1. InGaZnO4 in P2/m, monoclinic, N–Al defect pair (N_O–Al_Zn), Ga and Zn in ordered rows, defect charge 0, O site: O–Ga 1.89–1.90 Å (×2), O–Zn 1.99–2.34 Å (×2): DFT-r2SCAN (remark: such values missed their lab check) initial-state O 1s core-level binding energy shift relative to the pristine crystal, averaged over 2 atoms at 2.1 Å from the defect center (lower value of 2 inequivalent site types at that distance) -0.30 eV, initial-state O 1s core-level binding energy shift relative to the pristine crystal for an atom 2.1 Å from the defect center (higher value of 2 inequivalent site types at that distance) -0.02 eV, O 1s EB(defective) − EB(pristine) in the initial-state picture for an atom 2.9 Å from the defect centre -0.11 eV, initial-state contribution to the O 1s XPS binding-energy shift from the pristine crystal, averaged over 2 atoms 3.4 Å from the defect centre 0.10 eV, initial-state contribution to the O 1s XPS binding-energy shift from the pristine crystal, averaged over 2 atoms 3.5 Å from the defect centre 0.08 eV, initial-state contribution to the O 1s XPS binding-energy shift from the pristine crystal, averaged over 2 atoms 3.9 Å from the defect centre 0.09 eV
2. clean (0001) surface of ruthenium, adsorbed product of the step SiMe3* → SiMe2* + Me* (earlier: SiMe3(NMe2) dissociates at its bond to NMe2), areal coverage of 0.99 per square nanometer: r²SCAN on r²SCAN+rVV10 geometries (remark: the product may have lower forms) work function Φ of the adsorbate/substrate system 3.74 eV
3. the reaction ring-C5* → CCCCC* on Mo(110), ring-C5: a ring of bare carbon atoms: rev-vdW-DF2 (remark: not checked against measurements) energy of reaction with all species adsorbed separately -1.26 eV
4. α-cristobalite SiO2(101) with 4.9 single silanols per nm², etch step (*O)3Si(OH) + HF(g) + MeOH(g) → (*O)3SiF + CH3OH(g) + H2O(g) (HF replacing OH, with MeOH as the proton's relay), 1.63 nm² cell: transition-state theory on ωB97M-V//r²SCAN+rVV10 (remark: r2SCAN+rVV10 missed its lab check on barriers; the products lie above the transition state) log10 of the unimolecular rate constant in s⁻¹ at 25 °C, adsorbed state to transition state -4.3, log10 of the unimolecular rate constant in s⁻¹ at 250 °C, adsorbed state to transition state 2.6, log10 of the unimolecular rate constant in s⁻¹ at 600 °C, adsorbed state to transition state 6.1
5. gaseous InH3(OH2), name: aquatrihydridoindium: ωB97M-V without VV10//ωB97X-D3(BJ) permanent dipole moment (PDM) 3.46 D
6. bare copper(111), reaction C11H19O2* + H2O → Hthd + OH* at a full inhibitor layer of 2,2,6,6-tetramethyl-3,5-heptanedione (enol) (bound by Hthd → C11H19O2* + ½ H2; 1.3 per nm²), 1.48 nm² of surface per supercell: RPBE//r²SCAN+rVV10 (remark: r2SCAN+rVV10 missed its lab check on layers' densities and losses) transition-state energy referenced to the reactants at infinite separation -0.26 eV, reaction energy from the separated reactants to the adsorbed products -0.35 eV, overall energy change of reaction from isolated reactants to isolated products -1.36 eV, desorption energy E_des of the gas-phase product -1.01 eV
7. W in Im-3m, cubic, I at a vacancy trap site, I at a site neighboring 14 W: r²SCAN+rVV10 on rescaled r²SCAN geometries (remark: not checked against measurements; the small cell strains the interstitial, raising its energy) interstitial I–vacancy binding energy without zero-point correction (positive = attractive) 13.37 eV, I–vacancy binding energy (relative to interstitial I, positive for attraction, with r2SCAN ZPE correction) 13.39 eV
8. single gas-phase pair of neutral Na and Cs atoms, lab energies for Cs on stationary Na, classical scattering off the repulsive wall of the lowest electronic state found: scalar-relativistic r²SCAN (remark: not checked against measurements; the basis may hold a barely bound electron too tightly) nuclear stopping cross section per target atom at a projectile energy of 20343 eV 2700 eV Å²